Simulation summary

SrMg₁₁Pt (space group C2/m, no. 12)
functional: r2SCAN meta-GGA
ε_2^inter(3 eV): 5.7
ε_2^inter(5 eV): 1.8